According to HSE06, LaZnGa3 in I-4m2 (+5.4% shear, axes [100] and [001]) has a calculated E_gap of 0.0 eV.